[HSE06 hybrid DFT] baddeleyite (zirconium dioxide), Al-Hf pair (Al_{Zr}–Hf_{Zr}), charge 0, spin 1/2, about C1 symmetry, nucleus: O with 1 Al at 1.85 Å and 2 Zr at 2.04 to 2.16 Å, 2.68 Å from the atom with the most spin (remark: a lower, rearranged state exists): principal component of A(¹⁷O) with the smallest absolute value = -0.62 MHz, ¹⁷O A-tensor eigenvalue of intermediate magnitude = -0.69 MHz, ¹⁷O principal hyperfine coupling constant (largest in magnitude) = -16.4 MHz, core-polarization contribution to the ¹⁷O isotropic hyperfine coupling constant = 4.17 MHz
[HSE06 hybrid DFT] alpha-aluminum oxide, substitutional Os on the Al site (Os_{Al}), charge +3, spin 1, about C1 symmetry, nucleus: O with 1 Os at 1.90 Å and 3 Al at 1.91 to 2.10 Å, 1.9 Å from the atom with the most spin: principal component of A(¹⁷O) with the smallest absolute value = 9.41 MHz, ¹⁷O A-tensor eigenvalue of intermediate magnitude = -10.4 MHz, ¹⁷O principal hyperfine coupling constant (largest in magnitude) = -20.6 MHz, core-polarization contribution to the ¹⁷O isotropic hyperfine coupling constant = 12.5 MHz
[HSE06 hybrid DFT] monoclinic HfO2 (P21/c), Mg on Hf's site next to Y on Hf's site, charge 0, spin 1/2, about C1 symmetry, nucleus: O with 3 Hf at 2.06 to 2.12 Å, 2.56 Å from the atom with the most spin: principal component of A(¹⁷O) with the smallest absolute value = -0.41 MHz, ¹⁷O A-tensor eigenvalue of intermediate magnitude = -0.53 MHz, ¹⁷O principal hyperfine coupling constant (largest in magnitude) = -24.8 MHz, core-polarization contribution to the ¹⁷O isotropic hyperfine coupling constant = 6.64 MHz
[HSE06 hybrid DFT] monoclinic gallium(III) oxide, Be-Si pair (Be_{Ga}–Si_{Ga}), charge +1, spin 1/2, on the Ga site with 4 O at a mean 1.84 Å and the Ga site with 4 O at a mean 1.84 Å, about Cs symmetry, nucleus: O with 1 Be at 1.60 Å and 2 Ga at 1.83 to 1.93 Å, 2.7 Å from the atom with the most spin, mean of 2 alike: principal component of A(¹⁷O) with the smallest absolute value = 0.79 MHz, ¹⁷O A-tensor eigenvalue of intermediate magnitude = 0.92 MHz, ¹⁷O principal hyperfine coupling constant (largest in magnitude) = -11.3 MHz, core-polarization contribution to the ¹⁷O isotropic hyperfine coupling constant = 3.15 MHz
[HSE06 hybrid DFT] α-quartz SiO2 (P3221), Tc on Si's site, charge -1, spin 2, about C2 symmetry, nucleus: O with 2 Si at 1.60 to 1.62 Å, 3.54 Å from the atom with the most spin, mean of 2 alike: principal component of A(¹⁷O) with the smallest absolute value = -0.20 MHz, ¹⁷O A-tensor eigenvalue of intermediate magnitude = -0.23 MHz, ¹⁷O principal hyperfine coupling constant (largest in magnitude) = -0.90 MHz, core-polarization contribution to the ¹⁷O isotropic hyperfine coupling constant = 0.04 MHz
[HSE06 hybrid DFT] quartz-type germania, Hf-vacancy pair (Hf_{Ge}–V_{Ge}), charge -1, spin 1/2, about C1 symmetry, nucleus: O with 1 Ge at 1.70 Å and 1 Hf at 2.02 Å, part of the defect, 3.42 Å from the atom with the most spin: principal component of A(¹⁷O) with the smallest absolute value = 0.20 MHz, ¹⁷O A-tensor eigenvalue of intermediate magnitude = 0.28 MHz, ¹⁷O principal hyperfine coupling constant (largest in magnitude) = -0.39 MHz, core-polarization contribution to the ¹⁷O isotropic hyperfine coupling constant = 0.00 MHz
[HSE06 hybrid DFT] HfZrO4 (HZO) (#7), La-Ti pair (La_{Zr}–Ti_{Hf}), polar orthorhombic phase, Hf and Zr in alternate (001) planes, charge -2, spin 1/2, about C1 symmetry, nucleus: O with 1 Hf at 2.08 Å, 2 Zr at 2.08 to 2.19 Å and 1 Ti at 2.48 Å, 2.48 Å from the atom with the most spin: principal component of A(¹⁷O) with the smallest absolute value = -2.09 MHz, ¹⁷O A-tensor eigenvalue of intermediate magnitude = -2.16 MHz, ¹⁷O principal hyperfine coupling constant (largest in magnitude) = -4.99 MHz, core-polarization contribution to the ¹⁷O isotropic hyperfine coupling constant = 0.09 MHz